Calculated properties

Within PBEsol at r2SCAN's lattice, Si on Al's site next to a vacancy of Al in wurtzite AlN (P63mc) (charge -2, C1 symmetry) is found to have a d_min(Si–N) at the defect of 1.685 Å.